Calculated properties

formula, symmetry, case, method, result
GaSe, -, sheet, HSE06, electron affinity 3.30 eV
CaFe4Ta, F-43m, (001) plane strained biaxially by +1%, PBEsol, density 8.959 g/cm³; mean distance to the nearest neighbour 2.556 Å; shortest distance from Fe to its first shell of neighbours 2.417 Å; longest distance from Fe to its first shell of neighbours 2.464 Å; strain normal to the (001) plane -1.101 %
AuBiCo2, P21, under 4 GPa, PBEsol, net magnetic moment 0.70 μB per atom
CrMoSi2, P21, -, PET-OMat-S (machine-learned potential), formation energy -0.29 eV per atom
KNaNiF4, Fmm2, at 5 GPa, PBE, calculated band gap 1.87 eV
PdSi2Ti, P21/m, (100) plane strained biaxially by -0.8%, PBE, "density of states within about 0.2 eV of the Fermi level 0.345 states/eV per atom; energy relative to the unstrained cell 1.100 meV/atom; mean in-plane stress, positive in tension -1.378 GPa"
thallium bismuth diselenide, R-3m, (0001) plane strained biaxially by +2.4%, WC, calculated band gap 0.00 eV
CoNiScY, Pmc21, -, PBE, formation energy -0.32 eV per atom